Simulation summary

crystal & case & functional & remark & core-level Cu 2p3/2 binding energy (from the Fermi level, calibrated to one measured line) [eV] & core-level Cu 2p3/2 binding-energy shift (relative to the substrate's own line) [eV] \\
\hline
bare Cu(111) & surface Cu atom (bonded to 9 Cu, and to Si of the adsorbate; level with the adsorbate-free surface's top heavy atom; Cu-Cu 2.49 to 2.58 Å, Cu-adsorbate Si 2.31 Å; one of 2 alike) beside the adsorbed product of the step SiMe3* → SiMe2* + Me* (earlier: SiMe3(NMe2) dissociates at its bond to NMe2), coverage 1.14 per nm² & RPBE ΔSCF on r2SCAN+rVV10 geometries & its lab check passed, but had no case like this; the product may have lower forms & 933.06 & 0.25 \\